| Formula | Symmetry | Case | Method | Remark | Highest zone-center phonon [cm-1] |
|---|---|---|---|---|---|
| Ta4Al23 | P6_3/mmc | cell parameters taken from V4Al23 | DFT-PBEsol | without LO-TO splitting | 482 |
| BaNi2Ga | P6_3/mmc | - | PET-OMat-S (machine-learned potential) | without LO-TO splitting | 241 |
| Mo3CrAl2C2 | P3m1 | - | SevenNet-0 (machine-learned potential) | without LO-TO splitting | 624 |
| AuBiO2 | P63/mmc | - | MACE-MPA-0 (machine-learned potential) | without LO-TO splitting | 519 |